Calculations on Au2 Gd2 Sn1 [P4/mbm, No. 127] with MS0 yield a N(E) within ~0.2 eV of E_F of 0.460 states/eV per atom, a spin polarisation near the Fermi level of -4.80 % and a maximum local spin moment of 6.921 μ_B.
With DFT-PBEsol, we obtain for a (010) slab of Ga2 Sr1 Zn1 [Cmcm, No. 63] (10.6 Å thin film) (remark: doubtful) a N(E) within ~0.2 eV of E_F of 0.385 states/eV per atom.